DFT results

LDA predicts that Cd<sub>2</sub>GeO<sub>6</sub>Sn (R3) (remark: doubtful: the result may have an error that comes from the set-up or the analysis) has a mean distance from the Cd site to its first shell of neighbours of 2.250 Å.